DFT results

1. vacancy-compensated Mg-doped Pca2₁ HfO2, Mg on 3.12% of cation sites and vacancies on 1.56% of O sites, (111) film, -2% biaxial strain, Hf31MgO63 SQS cell, homogeneous polarization switching via Pbcm with O crossing the cation planes: DFT-PBEsol (remark: not checked against measurements) polarization switching barrier 149.2 meV per formula unit, end-point energy difference of the switching path (final minus initial) at fixed dopant arrangement 0.7 meV per formula unit, half the switched polarization along c 65.2 μC cm⁻²
2. cubic SiGe in #216, PKA on the Ge sublattice, PKA bonded to 4 Si, 144-atom supercell, T = 0 K, recoil about 3° off [111] and 68° from the direction to a bonded neighbor, impact parameter 2.1 Å with the Si atom 4.1 Å ahead: r2SCAN molecular dynamics (remark: not checked against measurements) stored defect energy after relaxation (13.1 eV PKA) 7.09 eV, stored defect energy after relaxation (14.3 eV PKA) 7.09 eV
3. clean Si(100)-p(2×2) surface with asymmetric dimers, C atom (bonded to 2 H and 2 C; 3.0 Å above the adsorbate-free surface's top heavy atom) of intact adsorbed BuSH, θ = 0.85 nm⁻²: PBEsol ΔSCF on r2SCAN+rVV10 geometries (remark: not checked against measurements) core-level C 1s binding-energy shift (relative to C bonded to 2 H and 2 C in gaseous BuSH, 1.52 and 1.53 Å from its heavy neighbours) -0.28 eV
4. monoclinic HfO2 in P21/c, Re on Hf's site, net spin 2 μB at charge +1 and 3 μB at charge 0: DFT-HSE06 (remark: a lower electronic state was found; the host also self-traps holes; from an extrapolated curve; such barriers missed their lab check, and real ones can be far lower) ΔEb for hole capture, q = 0 (classical, from potential energy curves along the configuration coordinate) 0.59 eV
5. the reaction CHCHCHCCHCO* → CCHCHCCHCO* + H* on Ir(111): rev-vdW-DF2 C-H separation at the saddle point for the dissociating bond 1.50 Å, rigid-slab imaginary frequency at the first-order saddle point, given as a positive number 859 cm-1, q_Bader(ads) at the TS -0.69 e, ΔE_ZPE‡ for the forward reaction -0.15 eV
6. amorphous Si2N2O functionalized with NH2 at 1.7/nm², OH at 3.4/nm² and NH at 3.4/nm², SnCl4 adsorbed, 1.18 nm² surface unit cell: HSE06-D3(BJ)//r2SCAN+rVV10 (remark: not checked against measurements; one patch of a glass that a learned potential made; the slab has a lower form) adsorption energy of the intact molecule, negative when bound -1.36 eV
7. gas-phase dissociative ionization e⁻ + HfF4(NCMe) → HfF3(NCMe) + F⁺ + 2 e⁻, NCMe: acetonitrile: B2GP-PLYP-D3(BJ)//ωB97X-D3(BJ) (remark: not checked against measurements) Eth (thermochemical, 0 K) 23.97 eV
8. amorphous InGaZnO4 quenched at 270 K/ps, O atom (bonded to 1 In, 1 Ga and 2 Zn; 3.18 Å from the defect) at an O vacancy holding one H (charge +1; as H on metal; the missing O was bonded to 1 In and 3 Zn; nearest metals Zn at 1.9 Å, Zn at 2.3 Å, In at 2.6 Å, Zn at 2.9 Å and Ga at 3.2 Å): HSE06 on r2SCAN geometries (remark: such values missed their lab check; a learned potential made the glass; includes a lasting rearrangement of the glass) ¹⁷O C_Q 2.76 MHz
9. cubic Y2O3 in #206, Va(Y) center, charge +1, spin 1, on the Y site with 6 O at a mean 2.28 Å, about C1 symmetry, nucleus: Y with 6 O at 2.17 to 2.40 Å, 2.4 Å from the atom with the most spin: PBEsol on HSE06 geometries (remark: the state is in doubt) atomic spin population (Voronoi partitioning) -0.006 electrons
10. wurtzite ZnO in P63mc, Cu on Zn's site next to F on O's site, charge +1, spin 1/2, about Cs symmetry, nucleus: Zn with 4 O at 1.96 to 2.00 Å, 3.1 Å from the atom with the most spin, mean of 2 alike: DD-PBE0 on HSE06 geometries eQV_zz/h (⁶⁷Zn) 4.71 MHz, atomic spin population (Voronoi partitioning) 0.001 electrons
11. NiSi2(110) slab, fluorite-type, no reconstruction, stoichiometric stepped surface with (111) terraces ending in a full Si-Ni-Si layer, edge termination ranked most stable by PBEsol at the midpoint of the chemical potential range, minimum coordination number 6 (on Ni): DFT-PBEsol (remark: not checked against measurements) work function 4.66 eV
12. ZnO (wurtzite), Na content 16.7% and Ga content 16.7% of cation sites, zero stress, one Zn32Na8Ga8O48 special quasirandom structure (SQS), single-domain: DFT-HSE06 (remark: not checked against measurements) C11 169 GPa, C12 91 GPa, C13 79 GPa, C33 162 GPa, C44 39 GPa
13. the gas-phase dissociative electron attachment e⁻ + TeH(NEtMe) → Te(NEtMe) + H⁻: PBE0-D3(BJ)//ωB97X-D3(BJ) (remark: not checked against measurements) Eth (thermochemical, 0 K) 1.83 eV
14. the reaction Al(N(CH3)2)3* + ScCp2Cl* → Al(N(CH3)2)3Cl* + ScCp2* on Al/Sc-terminated Al3Sc(111): r2SCAN+rVV10//rev-vdW-DF2 (remark: this method puts whole depositions too far uphill) reaction energy relative to isolated adsorbed species, without coadsorbate interactions -0.01 eV
15. C2H2* → 2 CH* on Si-terminated CoSi2(111): harmonic transition-state theory on rev-vdW-DF2 (remark: this method missed its lab check on barriers; the saddle has no imaginary mode on a rigid slab) log10 of the forward rate constant in s⁻¹ at 200 °C -8.0, log10 of the forward rate constant in s⁻¹ at 300 °C -4.2, log10 of the forward rate constant in s⁻¹ at 400 °C -1.6, log10 of the site-normalized backward rate constant in s⁻¹ at unit coverages, 300 °C 11.0, log10 of the reactive sticking coefficient at 300 °C -0.5
16. orthorhombic AuCa in #63, lattice constants a < c < b: RPBE + Boltzmann transport with electron-phonon scattering (remark: the same calculation in r2SCAN missed its lab check on Hall coefficients for a constant mean free path) weak-field ordinary Hall coefficient at 295 K with the magnetic field along the a axis -1.08 ×10⁻¹⁰ m³/C, weak-field ordinary Hall coefficient at 295 K with the magnetic field along the b axis 0.130 ×10⁻¹⁰ m³/C, low-field ordinary Hall coefficient RH at 295 K for B ∥ c -0.056 ×10⁻¹⁰ m³/C, orientationally averaged weak-field ordinary Hall coefficient at 295 K -0.334 ×10⁻¹⁰ m³/C, μ_Hall (295 K, e-ph scattering only, from direction-averaged quantities) 2.2 cm2/V·s
17. random zinc-blende Al0.75In0.25As alloy: DFT-r2SCAN mean Bader charge on aluminum atoms 2.10 e, mean Bader charge on indium atoms 0.85 e, mean Bader charge on arsenic atoms -1.79 e
18. Y-substituted Al0.67Sc0.33N in the zinc blende structure, with an Y cation site fraction of 4.17%, zero stress, one Al30Sc16Y2N48 special quasirandom structure (SQS): DFT-PBEsol (remark: not checked against measurements) energy difference from the wurtzite phase, E − E_wurtzite 118.8 meV per formula unit
19. a-Ga-Zn-O (cation ratio Ga:Zn = 5:1), O atom (bonded to 3 Ga at 1.82 to 1.97 Å) (the lower in coupling of 2 such), defect-free, melt-quenched sample 1: DFT-r2SCAN (remark: such values missed their lab check; a learned potential made the glass) ¹⁷O C_Q 6.16 MHz, η (EFG) 0.32
20. densified non-crystalline SiO2, one H2 molecule: r2SCAN+rVV10 (remark: not checked against measurements; the glass is a bond-switching model) energy barrier for permeation from the gas phase to the highest saddle point on the most favourable path through the glass, median across 5 simulation cells 0.69 eV, E_perm incl. ZPE (top of easiest path through the glass vs. free gas, median of 5 cells) 0.84 eV, activation energy for diffusion, from the most stable site to the top of the easiest path through the glass (median of 5 cells) 0.79 eV, zero-point-corrected migration barrier (maximum along the most favorable pathway through the glass, referenced to the deepest site, median of 5 simulation cells) 0.86 eV
21. non-crystalline In–Ga–Zn oxide with [In]:[Ga]:[Zn] = 1:2:1, Zn atom (bonded to 4 O; 3.63 Å from the defect) at an O vacancy holding one H (charge +1; as H on metal; the missing O was bonded to 1 In, 2 Ga and 1 Zn; nearest metals Ga at 1.8 Å, Ga at 2.1 Å, In at 2.2 Å, Zn at 2.4 Å and Zn at 3.6 Å): HSE06 on r2SCAN geometries (remark: such values missed their lab check; a learned potential made the glass) ⁶⁷Zn NMR quadrupolar coupling parameter C_Q -23.4 MHz
22. antipolar o-ZrO2 (Pbca) with 6.25% of cation sites occupied by In and 6.25% by Ta, zero stress, one Zr28In2Ta2O64 special quasirandom structure (SQS): DFT-r2SCAN (remark: not checked against measurements) shortest pseudocubic lattice parameter 5.038 Å, intermediate pseudocubic lattice parameter 5.094 Å, longest cell edge in the pseudocubic setting 5.262 Å
23. wurtzite AlN doped with 83.3% Ga on the cation sites, zero stress, one Ga40Al8N48 special quasirandom structure (SQS), single-domain: DFT-HSE06 (remark: not checked against measurements) C11 373 GPa, C12 135 GPa, C13 99 GPa, C33 403 GPa, C44 103 GPa
24. isolated Cu⁰–Zr⁰ atom pair, lowest state found, positive when the dipole vector (− to +) points toward Zr: scalar-relativistic r2SCAN permanent dipole moment (PDM) at R = 0.25 Å -1.19 D, permanent dipole moment (PDM) at R = 0.3 Å 1.95 D, permanent dipole moment (PDM) at R = 0.35 Å 3.56 D, permanent dipole moment (PDM) at R = 0.4 Å -0.72 D, permanent dipole moment (PDM) at R = 0.45 Å 3.40 D, permanent dipole moment (PDM) at R = 0.5 Å 2.68 D
25. Pca2₁ ZrO2 with Si on 6.25% of cation sites, the dopants filling neighbouring cation planes one after another along b, no external stress, supercell composition Zr30Si2O64: DFT-PBEsol (remark: not checked against measurements) direction-averaged optical permittivity 5.40
26. CuAl in C2/m, interstitial Cu, cell with β = 125°: RPBE + transition-state theory with r2SCAN vibrations (remark: the same calculation in r2SCAN missed its lab check on diffusion in compounds; the path runs obliquely to this direction) base-10 logarithm of the c-axis defect diffusivity in cm²/s at 300 °C -13.2
27. W(110)/a-Al2O3/W(110) MIM stack with an additional O areal density of 6.2 nm⁻², interface #1: DFT-r2SCAN (remark: one small model of the interface) interfacial W–Al bond density between electrode and oxide 1.8 per nm², d_avg(W-Al) across the electrode/oxide interface 2.67 Å, interfacial W–O bond density between electrode and oxide 28.2 per nm², d_avg(W-O) across the electrode/oxide interface 2.16 Å
28. β-Si3N4(0001) with 6.0 F and 6.0 NH per nm², surface F atom (bonded to Al of the adsorbate; 1.8 Å above the adsorbate-free surface's top heavy atom) beside reacted AlMe2(OiPr) (split into C4H10AlFO (with F from the slab, on F) and CH3 (on Si)), θ = 0.67 nm⁻²: PBEsol ΔSCF on r2SCAN+rVV10 geometries (remark: its lab check passed, but had no case like this; other products may be lower) F 1s core-electron binding energy (CEBE) from the adsorbate-free substrate's vacuum level on a scale anchored to one measured line 690.18 eV
29. 4H-SiC, Va(C)-Ti(Si) associate, 4H polytype, charge +1, spin 1/2, on the hexagonal site of C and the quasi-cubic site of Si, about Cs symmetry, nucleus: Ti with 3 C at 2.00 to 2.13 Å, part of the defect and with the most spin: DFT-HSE06 (remark: not checked against measurements) quadrupole coupling constant eQV_zz/h for titanium-47 15.1 MHz, quadrupole asymmetry parameter 0.64
30. bare tungsten(110), reaction MoCl5 → MoCl4* + Cl* at a full inhibitor layer of 1,2,4-triazole (bound by triazole → C2H3N3*; 2.7 per nm²), 1.48 nm² surface unit cell: optB88-vdW//r2SCAN+rVV10 (remark: not checked against measurements; an unconfirmed saddle; the inhibitors move aside, over an unknown barrier) ETS relative to the separated reactants -3.01 eV, change in transition-state energy on inhibition, inhibited minus uninhibited, most favourable site on each surface 2.98 eV
31. Al substituting for Sc at the coincidence interface of Al3Sc(111) with Ru(0001), most stable site, one antisite atom per 0.87 nm², matched at 3:13 surface cells, rotated by 16.1°, Ru strained by 2.7% and 2.7%: DFT-r2SCAN (remark: an idealized interface, with no sites tried inside the Ru) distance from the Al antisite atom to the nearest Ru atom 2.58 Å, nearest-neighbor Al-Al separation around the Al antisite 2.83 Å, QTAIM charge of the Al antisite atom 1.29 e, Voronoi volume at the Al antisite site 15.6 Å3
32. non-crystalline In–Ga–Zn oxide with [In]:[Ga]:[Zn] = 1:1:4, O atom (neighbours Zn at 1.91 Å (which has 3 O), Zn at 1.96 Å (4 O), Zn at 1.98 Å (4 O), Zn at 2.02 Å (4 O); 2.9 Å from the defect) at an O vacancy (charge +2; the missing O was bonded to 1 In, 1 Ga and 1 Zn; nearest metals In at 2.2 Å, Zn at 2.3 Å, Ga at 2.8 Å, Zn at 3.1 Å and Zn at 3.4 Å), 1 eV broadening applied, energy calibrant: measured ZnO peak: r2SCAN with half a core hole (remark: not checked against measurements; a learned potential made the glass) σ_peak of the O K-edge absorption (single peak) 1.32 Mb